Calculated properties

Within BLYP, GeSiC2 (R3m, No. 160) is found to have a CBM effective mass of 0.34 m_e.

YSc3Ga3N7 (R3m) (on the lattice of YSc3In3N7) was studied in BLYP, where its CBM effective mass equals 0.37 m_e.

Within LDA, InGaAlN3 (P3m1, No. 156) is found to have a CBM effective mass of 0.14 m_e.

Within PBE, BAl2P2As (Imm2, No. 44) (remark: doubtful) is found to have a CBM effective mass of 0.33 m_e.

Within PBE, ZrGe2N4 (R3m, No. 160) is found to have a CBM effective mass of 0.16 m_e.

Cd3Zn2Se5 (R3m) (+1% biaxial strain in the (11-20) plane) was studied in PBEsol, where its CBM effective mass equals 0.06 m_e.

Within TPSS, KMnI3 (P63/mmc, No. 194) (remark: doubtful) is found to have a CBM effective mass of 1.42 m_e.

GeSb2S4 (R3m, No. 160) (+1% axial strain in the [0001] direction) was studied in LAK, where its CBM effective mass equals 0.28 m_e.

Within LDA, MnZnS2 (Cm, No. 8) (remark: doubtful) is found to have a CBM effective mass of 1.08 m_e.

Na2BiSbO6 (R3, No. 146) was studied in r²SCAN, where its CBM effective mass equals 0.64 m_e.

Within PBE, cubic sodium thioantimonate (pressure: 0.5 GPa) (remark: doubtful) is found to have a CBM effective mass of 0.81 m_e.

Within r²SCAN, CsRbHfCl6 (F-43m) (remark: doubtful) is found to have a CBM effective mass of 2.22 m_e.

AlVO4 (P-421m) was studied in PBEsol, where its CBM effective mass equals 1.44 m_e.

TiGe3O8 (Immm, No. 71) was studied in PBE (remark: doubtful), where its CBM effective mass equals 1.15 m_e.

Within LDA, Mn2SSe (C2/m, No. 12) (-0.8% axial strain in the [001] direction) (remark: doubtful) is found to have a CBM effective mass of 0.78 m_e.

Within r²SCAN, 2H-silicon carbide (P63mc, No. 186) (-0.5% axial strain in the [0001] direction) is found to have a CBM effective mass of 0.35 m_e. In experiments on unstrained SiC (α, P63mc), the electron mass is 0.6 m_e (averaged effective mass).

Hf3ZrO8 (P-4m2, No. 115) was studied in TPSS, where its CBM effective mass equals 1.02 m_e.

La2S2Te (P-3m1, No. 164) (lattice fixed to that of Nd2S2Te) was studied in PBE, where its CBM effective mass equals 0.62 m_e.

A sheet of HSnPO3 (uniaxial strain ε_yy = +2.25%, y in-plane and ⊥ shortest lattice vector) was studied in r²SCAN, where its CBM effective mass equals 1.67 m_e.

Within PBE, AlIn2GaN4 (Cm, No. 8) (+0.75% shear, axes [010] and [100]) is found to have a CBM effective mass of 0.10 m_e.

Within optB88-vdW, Sr2TiSnO6 (I4/m, No. 87) ((100) in-plane biaxial strain of -4.5%, no out-of-plane cell relaxation) (remark: doubtful) is found to have a CBM effective mass of 0.75 m_e.

Sr2HfPbO6 (C2/m, No. 12) was studied in LDA, where its CBM effective mass equals 0.38 m_e.

Within r²SCAN, Mg3Hf2O7 (Cmc21, No. 36) (+3% (001) biaxial strain) is found to have a CBM effective mass of 0.43 m_e.

Within r²SCAN, SnSi2C3 (Cm, No. 8) is found to have a CBM effective mass of 0.31 m_e.